DFT results

Calculations on Li6CuB4O10 (P-1) with r²SCAN+U yield a density of 2.58 g/cm³ and an energy above competing phases of 6 meV/atom.
Calculations on Al4Ge (No. 166) with DFT-r2SCAN yield a density of 3.65 g/cm³, an energy above competing phases of 126 meV/atom, a cohesive energy of 3.52 eV/atom and a states at Fermi level of 0.37 per eV per atom.
Calculations on SnAl6Ba2Te12 (No. 5) with DFT-r2SCAN yield a density of 4.71 g/cm³, an energy above competing phases of 18 meV/atom and a cohesive energy of 3.54 eV/atom.
Calculations on RbPrS2 (R-3m) with r²SCAN+rVV10 yield a density of 4.08 g/cm³ and an energy above competing phases of -154 meV/atom.
Calculations on Pt2Cu2O3 (No. 141) with r²SCAN+U yield a density of 9.93 g/cm³ and an energy above competing phases of 158 meV/atom.
Calculations on YAsSe (No. 62) with DFT-r2SCAN yield a density of 5.99 g/cm³, a cohesive energy of 4.84 eV/atom and a states at Fermi level of 0.005 per eV per atom.
Calculations on Fe3CoSi4 (R3) with DFT-r2SCAN yield a density of 6.52 g/cm³, an energy above competing phases of -2 meV/atom, a cohesive energy of 5.01 eV/atom and a states at Fermi level of 0.40 per eV per atom.
Calculations on CuSe2 (No. 205) with DFT-r2SCAN yield a density of 6.38 g/cm³, an energy above competing phases of 9 meV/atom, a cohesive energy of 3.11 eV/atom and a states at Fermi level of 0.57 per eV per atom.
With DFT-r2SCAN, we obtain for Zn2Pt4Ca2Sr2KP6 (No. 164) a density of 6.42 g/cm³, an energy above competing phases of 52 meV/atom, a cohesive energy of 4.22 eV/atom and a states at Fermi level of 0.40 per eV per atom.
Calculations on cubic perovskite SrGeO3 with DFT-r2SCAN yield a density of 6.27 g/cm³ and a cohesive energy of 5.25 eV/atom. In the lab, SrGeO3 (triclinic, P-1) shows a density of 4.47 g/cm³ (direct density measurement).
With DFT-r2SCAN, we obtain for Hf3Al3C (Fd-3m) a density of 9.10 g/cm³, an energy above competing phases of 84 meV/atom, a cohesive energy of 5.94 eV/atom and a states at Fermi level of 0.66 per eV per atom.
With DFT-r2SCAN, we obtain for Ni2WC8N8 (No. 140) a density of 2.27 g/cm³, an energy above competing phases of 420 meV/atom and a cohesive energy of 5.79 eV/atom.